Relaxed structures from a DFT study of Cl on S's site at the Zn core of the 30° Shockley partial in ZnS (F-43m)

They can include metastable forms and reference structures, such as a clean host or a free molecule. Learned potentials proposed many of the starting structures, and made any amorphous part.

The defect in the dipole's cell (ClS287Zn288, charge -1), relaxed in r2SCAN:
576
Lattice="20.4859 -18.6917 0.9476 19.2474 18.6917 -1.1336 0 0 15.2456" pbc="T T T"
Zn 12.669 9.68 -0.459
Zn 25.906 9.764 -0.523
S 12.693 12.032 -0.453
S 25.895 12.075 -0.482
S 21.559 5.836 -0.372
Zn 17.107 6.582 -0.369
Zn 23.752 6.625 -0.434
S 17.1 8.922 -0.397
S 23.717 8.948 -0.443
Zn 19.301 9.712 -0.394
S 19.314 12.046 -0.368
Zn 14.906 12.804 -0.377
Zn 21.518 12.844 -0.398
Zn 21.612 3.514 -0.293
S 21.551 15.175 -0.328
Zn 17.174 15.939 -0.285
Zn 19.589 0.4 -0.106
Zn 12.987 0.328 -0.026
Zn 24.221 -2.896 0.125
Zn 17.555 -2.728 0.089
S 15.39 -3.518 0.168
S 28.764 -3.421 0.191
Zn 28.747 -5.793 0.298
S 13.266 -6.652 0.363
Zn 11.032 -2.733 0.393
Zn 8.855 -5.839 0.561
S 8.838 -3.542 0.645
Zn 31.023 -2.733 0.566
Zn 29.352 0.66 0.604
S 35.443 -3.546 0.65
Zn 4.514 -2.706 0.75
S 37.783 -0.412 0.778
Zn 35.605 0.376 0.832
S 4.583 -0.373 0.856
Zn 2.421 0.411 0.925
S 31.342 -0.435 0.95
Zn 9.133 0.307 0.964
S 35.747 2.71 1.003
Zn 4.834 3.517 1.1
Zn 31.459 3.591 1.142
S 9.325 2.675 1.222
S 31.46 5.902 1.197
Zn 7.124 6.594 1.254
S 29.282 2.891 1.377
S 11.561 5.76 1.412
Zn 27.028 6.689 1.36
S 27.008 8.997 1.376
Zn 24.811 12.87 1.435
Zn 11.571 3.373 1.46
Zn 24.954 3.5 1.516
S 18.241 5.824 1.542
S 24.862 5.83 1.463
Zn 13.764 6.546 1.491
Zn 20.433 6.611 1.529
S 13.777 8.902 1.455
S 20.413 8.94 1.509
Zn 15.982 9.684 1.506
Zn 22.611 9.735 1.466
S 16.007 12.028 1.528
S 22.61 12.06 1.5
Zn 18.215 12.819 1.542
S 16.118 2.707 1.599
S 22.762 2.718 1.602
Zn 18.298 3.491 1.622
S 18.261 15.156 1.614
Zn 20.473 15.962 1.588
S 20.712 -0.408 1.806
Zn 16.304 0.375 1.81
S 14.162 -0.414 1.883
S 27.451 -0.368 1.873
Zn 22.831 0.433 1.887
S 23.085 -15.943 2.037
S 18.685 -3.508 2.002
S 25.387 -3.486 2.043
Zn 20.866 -2.741 1.993
Zn 18.7 -15.178 2.074
S 18.767 -12.843 2.139
S 25.377 -12.827 2.122
Zn 20.971 -12.055 2.108
S 20.991 -9.715 2.124
Zn 23.197 -8.943 2.127
S 23.193 -6.596 2.088
Zn 18.742 -5.838 2.093
Zn 25.407 -5.845 2.127
Zn 14.256 -2.732 2.07
Zn 27.609 -2.67 2.064
Zn 14.413 -12.044 2.225
S 27.625 -9.736 2.192
Zn 16.586 -8.94 2.174
S 16.557 -6.618 2.152
S 29.851 -6.61 2.222
S 14.397 -9.731 2.26
Zn 29.84 -8.976 2.278
Zn 12.156 -5.872 2.276
S 12.123 -3.584 2.263
Zn 9.97 -8.936 2.402
Zn 32.079 -5.887 2.4
S 9.952 -6.632 2.45
S 32.125 -3.543 2.48
S 5.577 -3.505 2.643
Zn 34.353 -2.765 2.564
Zn 7.792 -2.695 2.571
Zn 38.881 0.392 2.692
S 1.321 -0.391 2.824
S 7.832 -0.387 2.752
S 34.539 -0.428 2.755
Zn 5.703 0.408 2.767
Zn 32.393 0.421 2.829
Zn 34.701 3.517 2.925
S 5.931 2.748 3.007
S 32.504 2.738 3.038
Zn 8.201 3.437 3.113
Zn 30.347 6.668 3.109
Zn 28.156 3.629 3.243
S 8.221 5.808 3.167
S 28.137 5.931 3.259
Zn 10.447 6.546 3.301
S 10.456 8.917 3.251
Zn 25.903 9.766 3.289
S 25.893 12.076 3.33
S 12.762 2.667 3.407
S 14.909 5.803 3.407
S 21.557 5.832 3.432
Zn 17.106 6.582 3.441
Zn 23.747 6.626 3.365
S 17.099 8.922 3.414
S 23.714 8.949 3.365
Zn 12.669 9.675 3.355
Zn 19.3 9.712 3.416
S 12.695 12.027 3.365
S 19.314 12.045 3.443
Zn 14.909 12.799 3.437
Zn 21.518 12.845 3.412
S 19.445 2.715 3.533
S 26.021 2.746 3.452
Zn 14.948 3.454 3.483
Zn 21.622 3.509 3.505
S 21.551 15.175 3.483
Zn 17.179 15.936 3.53
Zn 26.181 0.429 3.605
S 10.928 -0.543 3.699
S 17.436 -0.402 3.729
S 24.026 -0.401 3.695
Zn 19.592 0.388 3.708
Zn 12.986 0.327 3.784
Zn 21.996 -15.168 3.946
S 22.01 -3.502 3.899
Zn 17.554 -2.73 3.902
Zn 24.206 -2.741 3.914
S 19.782 -15.962 3.975
S 22.065 -12.827 4.011
Zn 24.282 -12.055 4.026
S 24.307 -9.707 4.037
Zn 19.884 -8.944 4.032
S 19.866 -6.609 3.999
S 26.533 -6.594 4.045
Zn 22.063 -5.843 3.989
S 15.388 -3.519 3.979
S 28.764 -3.45 4.021
S 15.487 -12.849 4.124
Zn 17.683 -12.056 4.053
S 17.687 -9.726 4.075
Zn 26.525 -8.953 4.09
Zn 15.437 -5.837 4.06
Zn 28.75 -5.819 4.114
Zn 13.285 -8.961 4.173
S 13.264 -6.655 4.174
Zn 11.032 -2.733 4.205
S 11.079 -9.714 4.294
Zn 8.854 -5.839 4.372
Zn 31 -2.772 4.372
S 35.447 -3.551 4.467
S 8.837 -3.542 4.456
Zn 4.514 -2.706 4.561
S 37.795 -0.416 4.6
S 4.583 -0.373 4.668
S 31.205 -0.411 4.694
Zn 2.421 0.411 4.739
Zn 35.627 0.381 4.663
Zn 9.133 0.307 4.775
S 35.758 2.713 4.826
Zn 4.834 3.517 4.912
Zn 31.47 3.589 4.945
Zn 29.247 0.617 5.046
S 9.325 2.674 5.033
S 31.444 5.891 5.008
Zn 7.124 6.593 5.066
S 29.256 2.863 5.159
S 11.562 5.759 5.223
Zn 27.024 6.689 5.166
S 27.008 8.995 5.185
Zn 24.81 12.872 5.246
Zn 11.572 3.372 5.272
Zn 24.895 3.544 5.332
S 24.849 5.861 5.279
Zn 13.766 6.544 5.304
Zn 20.433 6.608 5.336
S 13.778 8.901 5.269
S 20.412 8.938 5.318
Zn 15.984 9.682 5.319
Zn 22.609 9.736 5.275
S 16.009 12.026 5.343
S 22.609 12.061 5.31
S 16.117 2.706 5.407
S 22.734 2.722 5.419
Zn 18.299 3.488 5.426
S 18.241 5.822 5.35
Zn 18.217 12.817 5.355
S 18.263 15.154 5.429
Zn 20.475 15.96 5.401
S 20.724 -0.399 5.616
S 27.313 -0.391 5.578
Zn 16.3 0.374 5.618
Zn 22.889 0.398 5.584
S 14.159 -0.415 5.693
S 23.085 -15.943 5.849
S 18.686 -3.508 5.812
S 25.362 -3.486 5.839
Zn 20.867 -2.73 5.791
Zn 18.711 -15.176 5.892
S 25.377 -12.827 5.933
Zn 20.973 -12.054 5.921
S 20.991 -9.716 5.937
Zn 23.197 -8.943 5.94
S 23.19 -6.599 5.901
Zn 18.742 -5.837 5.902
Zn 25.398 -5.838 5.936
Zn 14.255 -2.733 5.88
Zn 27.581 -2.738 5.88
S 18.768 -12.842 5.953
Zn 14.405 -12.05 6.036
S 27.625 -9.736 6.004
Zn 16.582 -8.943 5.985
S 16.556 -6.62 5.963
S 29.854 -6.615 6.04
S 14.391 -9.737 6.07
Zn 29.842 -8.981 6.092
Zn 12.155 -5.873 6.087
S 12.121 -3.586 6.074
Zn 9.97 -8.938 6.212
Zn 32.078 -5.881 6.213
S 9.951 -6.634 6.261
S 32.115 -3.526 6.289
Zn 34.351 -2.769 6.373
Zn 7.793 -2.694 6.383
S 5.578 -3.504 6.454
S 34.486 -0.424 6.548
Zn 38.885 0.392 6.514
S 1.323 -0.393 6.64
S 7.834 -0.387 6.563
Zn 5.705 0.408 6.578
Zn 32.342 0.418 6.621
Zn 34.69 3.514 6.737
S 5.931 2.748 6.818
S 32.481 2.733 6.845
Zn 8.202 3.436 6.924
Zn 30.346 6.667 6.929
S 8.222 5.807 6.978
Zn 28.123 3.624 7.068
S 28.137 5.919 7.06
Zn 10.449 6.544 7.112
S 10.459 8.913 7.063
Zn 25.901 9.769 7.098
S 25.893 12.079 7.14
S 12.764 2.666 7.219
S 25.996 2.75 7.245
S 14.911 5.801 7.22
S 21.549 5.838 7.245
Zn 23.732 6.643 7.183
S 17.102 8.919 7.226
S 23.71 8.962 7.178
Zn 12.669 9.681 7.167
Zn 19.303 9.709 7.228
S 12.692 12.036 7.178
Zn 14.908 12.803 7.248
Zn 21.52 12.842 7.225
S 19.432 2.716 7.344
Zn 14.952 3.452 7.295
Zn 21.605 3.512 7.313
Zn 17.109 6.579 7.253
S 19.316 12.043 7.255
S 21.554 15.173 7.295
Zn 17.174 15.938 7.34
Zn 26.151 0.441 7.431
S 10.93 -0.543 7.512
S 17.429 -0.404 7.536
S 24.009 -0.4 7.496
Zn 19.586 0.389 7.5
Zn 12.987 0.327 7.596
S 22.006 -3.501 7.706
Zn 17.551 -2.731 7.708
Zn 24.203 -2.735 7.723
S 19.786 -15.963 7.792
Zn 21.999 -15.168 7.76
S 22.066 -12.828 7.824
Zn 24.282 -12.056 7.839
S 24.307 -9.708 7.849
Zn 19.88 -8.946 7.843
S 19.863 -6.612 7.81
Zn 22.059 -5.84 7.799
S 15.385 -3.522 7.789
S 28.753 -3.447 7.833
S 15.477 -12.853 7.935
Zn 17.677 -12.059 7.865
S 17.683 -9.729 7.886
Zn 26.524 -8.951 7.901
S 26.528 -6.592 7.854
Zn 15.435 -5.839 7.87
Zn 28.745 -5.823 7.926
Zn 13.283 -8.963 7.985
S 13.262 -6.658 7.985
Zn 11.033 -2.734 8.017
S 11.076 -9.718 8.105
Zn 8.855 -5.839 8.184
Zn 30.992 -2.766 8.194
S 8.838 -3.542 8.268
S 35.44 -3.545 8.278
Zn 4.516 -2.706 8.373
S 37.766 -0.412 8.405
S 4.587 -0.373 8.48
S 31.179 -0.404 8.506
Zn 35.588 0.379 8.471
Zn 9.134 0.307 8.587
Zn 2.426 0.411 8.551
S 35.743 2.71 8.636
Zn 4.836 3.516 8.724
S 9.326 2.675 8.845
Zn 31.462 3.584 8.773
S 31.44 5.888 8.823
Zn 7.124 6.592 8.877
Zn 29.242 0.627 8.976
S 29.243 2.871 8.965
S 11.563 5.759 9.036
Zn 27.022 6.69 8.973
S 27.008 8.996 8.991
Zn 11.573 3.372 9.083
Zn 24.878 3.552 9.141
S 24.845 5.866 9.084
Zn 13.766 6.545 9.114
S 13.778 8.902 9.078
S 20.413 8.94 9.133
Zn 15.984 9.683 9.129
Zn 22.61 9.736 9.094
S 22.61 12.062 9.125
Zn 24.811 12.872 9.058
S 16.119 2.705 9.223
S 22.719 2.726 9.225
Zn 18.301 3.486 9.243
S 18.243 5.821 9.166
Zn 20.433 6.611 9.152
S 16.009 12.026 9.151
Zn 18.217 12.817 9.165
S 18.263 15.154 9.236
Zn 20.475 15.96 9.21
S 27.289 -0.399 9.339
S 20.694 -0.404 9.419
Zn 16.304 0.372 9.43
Zn 22.848 0.401 9.356
S 14.162 -0.415 9.506
S 18.679 -3.512 9.622
Zn 20.858 -2.734 9.592
S 23.088 -15.943 9.661
Zn 18.7 -15.178 9.703
S 25.377 -12.828 9.745
Zn 20.968 -12.057 9.732
S 20.988 -9.718 9.748
S 23.187 -6.602 9.711
Zn 18.737 -5.841 9.711
Zn 25.394 -5.84 9.749
S 25.353 -3.486 9.653
Zn 14.256 -2.734 9.692
Zn 27.573 -2.746 9.707
S 18.762 -12.845 9.764
S 27.625 -9.738 9.814
Zn 16.578 -8.946 9.796
Zn 23.194 -8.946 9.75
S 16.552 -6.623 9.774
S 29.855 -6.621 9.846
Zn 14.4 -12.052 9.852
S 14.388 -9.739 9.882
Zn 29.842 -8.985 9.902
Zn 12.156 -5.874 9.899
S 12.123 -3.586 9.886
Zn 9.97 -8.939 10.025
Zn 32.074 -5.869 10.027
S 9.952 -6.635 10.072
S 32.103 -3.515 10.109
Zn 34.339 -2.763 10.185
Zn 7.794 -2.694 10.194
S 5.579 -3.504 10.266
Zn 38.88 0.392 10.312
S 1.32 -0.392 10.445
S 7.835 -0.387 10.375
S 34.459 -0.419 10.36
Zn 5.706 0.408 10.391
Zn 32.297 0.406 10.497
S 5.932 2.748 10.63
Zn 34.672 3.51 10.552
S 32.469 2.731 10.666
Zn 8.203 3.436 10.736
S 8.222 5.808 10.79
Zn 30.341 6.664 10.75
Zn 28.128 3.631 10.899
S 28.128 5.931 10.863
Zn 10.448 6.546 10.924
S 10.457 8.916 10.876
Zn 25.904 9.767 10.909
S 12.764 2.666 11.031
S 25.989 2.752 11.029
S 14.911 5.802 11.031
Zn 23.747 6.631 11.008
S 17.101 8.921 11.038
S 23.715 8.953 10.993
Zn 12.668 9.68 10.976
Zn 19.302 9.71 11.041
S 12.693 12.033 10.983
S 25.894 12.077 10.951
Zn 21.519 12.844 11.038
Zn 14.951 3.453 11.107
Zn 21.617 3.52 11.128
S 21.556 5.842 11.061
Zn 17.108 6.581 11.065
S 19.315 12.045 11.067
Zn 14.908 12.803 11.056
S 21.552 15.174 11.107
Zn 17.175 15.938 11.147
Zn 26.093 0.447 11.167
S 19.444 2.716 11.164
S 10.931 -0.543 11.324
S 23.95 -0.408 11.273
Zn 19.586 0.388 11.314
S 17.432 -0.405 11.353
Zn 12.988 0.327 11.408
S 21.993 -3.51 11.511
Zn 17.553 -2.732 11.521
Zn 24.185 -2.741 11.53
S 19.782 -15.964 11.599
Zn 21.996 -15.169 11.57
S 22.064 -12.829 11.634
Zn 24.281 -12.059 11.649
S 19.857 -6.616 11.62
Zn 22.053 -5.849 11.607
S 15.387 -3.521 11.603
S 28.764 -3.468 11.631
S 15.474 -12.855 11.747
Zn 17.672 -12.062 11.677
S 17.68 -9.732 11.697
S 24.304 -9.711 11.659
Zn 26.523 -8.956 11.71
Zn 19.877 -8.95 11.653
S 26.529 -6.598 11.663
Zn 15.435 -5.839 11.683
Zn 28.75 -5.828 11.734
Zn 13.283 -8.964 11.799
S 13.263 -6.658 11.797
Zn 11.033 -2.734 11.828
S 11.077 -9.718 11.917
Zn 8.855 -5.839 11.995
Zn 30.99 -2.691 12.016
S 8.838 -3.542 12.079
S 35.443 -3.547 12.08
Zn 4.515 -2.706 12.185
S 37.779 -0.413 12.207
S 4.583 -0.373 12.291
S 31.083 -0.363 12.342
Zn 35.604 0.378 12.261
Zn 9.135 0.306 12.399
Zn 2.422 0.411 12.36
S 35.745 2.71 12.441
Zn 4.835 3.516 12.535
Zn 31.402 3.563 12.592
S 31.44 5.881 12.636
S 9.326 2.674 12.657
Zn 7.124 6.594 12.688
S 29.211 2.863 12.753
S 11.562 5.76 12.847
Zn 27.031 6.691 12.788
S 27.009 8.998 12.803
Zn 11.572 3.373 12.895
S 24.863 5.84 12.905
Zn 13.765 6.545 12.925
S 13.777 8.902 12.888
S 20.414 8.94 12.946
Zn 15.983 9.685 12.94
Zn 22.612 9.735 12.905
S 22.61 12.06 12.936
Zn 24.812 12.87 12.869
S 27.137 -0.512 12.972
S 16.119 2.707 13.034
Zn 24.957 3.514 12.977
S 18.243 5.824 12.977
Zn 20.434 6.61 12.967
S 16.007 12.028 12.962
Zn 18.215 12.819 12.976
S 18.261 15.156 13.047
Zn 20.472 15.961 13.022
Zn 22.802 0.464 13.055
S 22.755 2.755 13.053
Zn 18.299 3.49 13.052
S 20.707 -0.404 13.25
Zn 16.304 0.375 13.244
S 14.163 -0.414 13.318
S 18.686 -3.508 13.437
Zn 20.867 -2.74 13.4
Zn 29.171 0.603 13.442
S 23.086 -15.943 13.471
Zn 18.698 -15.179 13.511
Zn 20.967 -12.06 13.543
S 23.176 -6.611 13.522
Zn 18.739 -5.839 13.523
S 25.331 -3.517 13.456
Zn 27.557 -2.755 13.48
Zn 14.257 -2.732 13.504
S 18.763 -12.845 13.574
S 25.377 -12.828 13.556
S 20.984 -9.722 13.559
S 27.625 -9.736 13.626
Zn 23.19 -8.955 13.562
Zn 16.579 -8.945 13.608
S 16.554 -6.622 13.586
Zn 25.386 -5.867 13.555
Zn 14.395 -12.056 13.664
S 14.39 -9.74 13.694
Zn 29.841 -8.977 13.716
S 29.853 -6.613 13.663
Zn 12.157 -5.872 13.71
S 12.123 -3.584 13.697
Zn 9.971 -8.936 13.836
Zn 32.076 -5.87 13.83
S 9.953 -6.632 13.883
S 32.119 -3.524 13.902
Zn 34.351 -2.761 13.991
Zn 7.793 -2.695 14.005
S 5.578 -3.505 14.077
Zn 38.878 0.392 14.122
S 7.833 -0.388 14.186
S 34.512 -0.424 14.154
Zn 5.704 0.408 14.201
Zn 32.335 0.362 14.23
S 1.319 -0.391 14.257
S 5.931 2.748 14.441
Zn 34.663 3.504 14.355
S 32.472 2.71 14.464
Zn 8.201 3.437 14.547
S 8.222 5.808 14.601
Zn 30.355 6.678 14.554
Zn 28.209 3.67 14.711
S 28.142 5.964 14.688
Zn 10.447 6.546 14.735
S 10.457 8.916 14.686
S 12.763 2.667 14.842
S 14.91 5.803 14.842
S 26.069 2.704 14.87
Zn 14.95 3.455 14.918
Zn 26.986 0.563 14.999
S 19.441 2.721 14.973
S 10.929 -0.542 15.135
Cl 23.973 -0.407 15.133
S 17.437 -0.401 15.165
S 22.001 -3.496 15.333
S 19.783 -15.963 15.408
Zn 21.996 -15.168 15.38
S 22.065 -12.828 15.445
S 19.861 -6.611 15.433
Zn 22.056 -5.848 15.423
Zn 17.674 -12.062 15.487
Zn 24.282 -12.056 15.461
S 17.683 -9.73 15.509
S 24.308 -9.708 15.471
Zn 19.88 -8.947 15.466
Zn 26.526 -8.95 15.523
S 26.533 -6.59 15.474
Zn 15.439 -5.835 15.494
S 15.479 -12.858 15.556
Zn 13.289 -8.957 15.609
S 11.083 -9.704 15.729
